DFT results

The band of the O-H stretch of hydrogen-bonded OH bonded to Si (one mode per cell) at the reacting site before the step O-MoCl4* + H2O → O-MoCl3(OH)* + HCl (earlier: MoCl5 binds at O-H and loses Cl as HCl) on OH-terminated α-cristobalite SiO2(101) with 4.9 single Si-OH groups per nm² (1.6 nm² per periodic cell) was studied in rev-vdW-DF2 (remark: not checked against measurements), where its IIR per cell (E ⊥ surface) equals 130 km/mol.

Within r²SCAN+rVV10, the band of the bend of OH bonded to three Al (the highest in wavenumber of 4 such; 3 modes per cell) at the reacting site after the step O-H* + HfCl4 → O-HfCl3* + HCl on hydroxylated α-Al2O3(1-102) (4.1 terminal OH/nm², 4.1 bridging OH/nm²) (1.2 nm² per periodic cell) (remark: not checked against measurements; the product may have lower forms) is found to have an IIR per cell (E ⊥ surface) of 25 km/mol.

Within PBEsol, the band of the Si-H stretch of SiH bonded to three Si (4 modes per cell) beside the reacting site before the step SiCl4(g) → SiCl3* + Cl* (at two bonded surface atoms (bare Si and bare Si)) on (110)-oriented silicon with hydrogen surface termination outside the reaction site (1.3 nm² per periodic cell) (remark: not checked against measurements) is found to have an IIR per cell (E ⊥ surface) of 29 km/mol.

The band of the rock of CH3 bonded to Al (mixed with the rock of CH3 bonded to Al and Mo; the higher in wavenumber of 2 such; one mode per cell) at the reacting site after the step AlMe3 → AlMe2* + Me* on clean Mo(110) surface (1.1 nm² per periodic cell) was studied in rev-vdW-DF2 (remark: not checked against measurements; the product may have lower forms), where its IIR per cell (E ⊥ surface) equals 11 km/mol.

Within PBEsol, the band of the wag of SiH2 bonded to N and O (one mode per cell) at the reacting site before the step O-H* + O-SiH2(NHtBu)* → (O)2SiH2* + tBuNH2 (earlier: SiH2(NHtBu)2 binds at O-H and loses NHtBu as tBuNH2) on amorphous InGaZnO4 surface with 6.9 OH groups per nm² (1.2 nm² per periodic cell) (remark: not checked against measurements; one small patch, and a learned potential made the glass; rough, from few k-points) is found to have an absolute IR intensity A per cell (E ∥ surface, both directions summed) of 410 km/mol.

Within PBEsol, the band of the O-H stretch of hydrogen-bonded OH bonded to two Hf (2 modes per cell) at the reacting site before the step O-H* + SiCl4 → O-SiCl3* + HCl on hydroxylated m-HfO2(-111) (2.3 terminal OH and 2.3 μ-OH per nm²) (1.3 nm² per periodic cell) (remark: not checked against measurements) is found to have an IIR per cell (E ⊥ surface) of 93 km/mol.

Within rev-vdW-DF2, the band of the symmetric N-H stretch of NH2 bonded to Si (one mode per cell) at the reacting site after the step N-H* + HfCl4 → N-HfCl3* + HCl on β-Si3N4(0001) with 6.0 NH2 and 6.0 NH per nm² (1.5 nm² cell) (remark: not checked against measurements; the product may have lower forms) is found to have an IIR per cell (E ⊥ surface) of 2.7 km/mol.

The band of the torsion of NH2 bonded to Al (mixed with the wag of NH2 bonded to Al; rock of NH2 bonded to Al; one mode per cell) at the reacting site before the step N-H* + MoO2Cl2 → N-MoO2Cl* + HCl on saturated AlN(10-10) with one Al–NH2 bond per topmost Al and one N–H bond per topmost N (0.9 nm² per periodic cell) was studied in PBEsol (remark: not checked against measurements; less sure, as it couples to atoms that were held), where its IIR per cell (E ⊥ surface) equals 18 km/mol.

The band of the symmetric Ru-C stretch of CH2 bonded to C and three Ru (mixed with the skeletal bend at Ru bonded to C and 9 Ru; 2 modes per cell) at the reacting site after the step ZnEt* → Zn* + Et* (earlier: ZnEt2 dissociates at its bond to Et) on bare Ru(0001) (1.0 nm² cell) was studied in r²SCAN+rVV10 (remark: not checked against measurements; the product may have lower forms), where its IIR per cell (E ⊥ surface) equals 0.4 km/mol.

Within rev-vdW-DF2, the band of the C-C stretch of CH bonded to two C and Ru (mixed with the bend of CH bonded to two C and Ru; the higher in wavenumber of 2 such; 2 modes per cell) at the reacting site after the step RuCp2 → Ru(C5H5)* + C5H5* on bare Al(111) (1.1 nm² cell) (remark: not checked against measurements; the product may have lower forms) is found to have an IIR per cell (E ⊥ surface) of 0.2 km/mol.

The band of the rock of CH3 bonded to N (mixed with the rock of CH3 bonded to C; the lower in wavenumber of 2 such; 4 modes per cell) at the reacting site after the step Ge-H* + Hf(NEtMe)4 → Ge-Hf(NEtMe)3* + HNEtMe on H/Ge(100)-(2×1) at 1 ML coverage (one H on each dimerized Ge) (1.3 nm² per periodic cell) was studied in PBEsol (remark: not checked against measurements; the product may have lower forms), where its IIR per cell (E ⊥ surface) equals 1.0 km/mol.

The band of the symmetric Mo-F stretch of F bonded to Co and Mo (one mode per cell) at the reacting site after the step MoF6 → MoF5* + F* on clean Co(0001) surface (0.8 nm² per periodic cell) was studied in r²SCAN+rVV10 (remark: not checked against measurements; the product may have lower forms), where its IIR per cell (E ⊥ surface) equals 28 km/mol.